Calculated properties

orthorhombic RuVO<sub>4</sub> (space group Cmmm, #65), under biaxial strain of +1% in the (001) plane
functional: LDA
density of states within about 0.2 eV of the Fermi level: 0.559 states/eV per atom

tetragonal Nb<sub>2</sub>WCrN<sub>2</sub> (space group P4mm, #99)
functional: r²SCAN
density of states within about 0.2 eV of the Fermi level: 0.312 states/eV per atom

orthorhombic Mn<sub>2</sub>AlGa<sub>2</sub> (space group Cmmm, #65)
functional: PBEsol
density of states within about 0.2 eV of the Fermi level: 0.609 states/eV per atom
spin polarisation near the Fermi level: -25.58 %
largest spin moment on one atom: 2.527 μB

SnSeTe, sheet, on the lattice of MoSeTe
functional: PBE
density of states within about 0.2 eV of the Fermi level: 0.533 states/eV per atom

cubic SrAg<sub>2</sub> (space group Fd-3m, #227)
functional: vdW-DF-cx
density of states within about 0.2 eV of the Fermi level: 0.677 states/eV per atom

monoclinic Al<sub>4</sub>N<sub>2</sub>PAs (space group Pm, #6)
functional: PBEsol+D3(BJ)
density of states within about 0.2 eV of the Fermi level: 0.090 states/eV per atom

rhombohedral CoCuSi<sub>4</sub> (space group R-3m, #166), under biaxial strain of +4.5% in the (0001) plane
functional: WC
density of states within about 0.2 eV of the Fermi level: 0.311 states/eV per atom

VZrSe<sub>4</sub>, two-dimensional (2D) nanosheet, strained +3.6% along both in-plane axes
functional: PBE
density of states within about 0.2 eV of the Fermi level: 0.610 states/eV per atom
spin polarisation near the Fermi level: 87.99 %
largest spin moment on one atom: 1.266 μB
energy relative to the unstrained cell: 20.10 meV/atom
mean in-plane stress, positive in tension: 2.242 N/m

L12 ScAl<sub>3</sub> (space group Pm-3m, #221), 12 GPa
functional: PBEsol
density of states within about 0.2 eV of the Fermi level: 0.283 states/eV per atom
mean Fermi velocity: 7.995 10⁵ m/s

trigonal Co<sub>2</sub>Cu (space group P-3m1, #164)
functional: RPBE
density of states within about 0.2 eV of the Fermi level: 0.668 states/eV per atom
mean Fermi velocity: 4.133 10⁵ m/s
spin polarisation near the Fermi level: -52.44 %
largest spin moment on one atom: 1.730 μB

trigonal WSiC<sub>2</sub> (space group P3m1, #156), applied [1-100]–[0001] shear of +1.5%
functional: PBEsol
density of states within about 0.2 eV of the Fermi level: 0.333 states/eV per atom
energy relative to the unstrained cell: 0.400 meV/atom
shear stress: 0.788 GPa

SnSi3C2Ge2 (space group Cm)
functional: PBE
density of states within about 0.2 eV of the Fermi level: 0.086 states/eV per atom

ScBi (space group Fm-3m), at 16 GPa
functional: PBE
density of states within about 0.2 eV of the Fermi level: 0.187 states/eV per atom
mean Fermi velocity: 7.443 10⁵ m/s

PbAl2TiO6 (space group P-3m1)
functional: PBEsol
density of states within about 0.2 eV of the Fermi level: 0.336 states/eV per atom
spin polarisation near the Fermi level: 47.13 %
largest spin moment on one atom: 0.199 μB

fluorite-type CoSi<sub>2</sub>, under biaxial strain of +1% in the (001) plane
functional: revPBE
density of states within about 0.2 eV of the Fermi level: 0.357 states/eV per atom
mean Fermi velocity: 7.250 10⁵ m/s
energy relative to the unstrained cell: 1.626 meV/atom
mean in-plane stress, positive in tension: 2.030 GPa

orthorhombic VSi (space group Amm2, #38), -0.5% [001] uniaxial strain
functional: r²SCAN
density of states within about 0.2 eV of the Fermi level: 0.507 states/eV per atom
mean Fermi velocity: 4.688 10⁵ m/s